First-principles data

[HSE06 at r2SCAN's lattice] zinc-blende GaSb (F-43m), Be on Ga's site next to a vacancy of Sb, charge 0, Cs symmetry, local vibrational mode: the highest of 3: harmonic mode frequency ω (64-site supercell, Brillouin zone sampled at one point) = 527 cm-1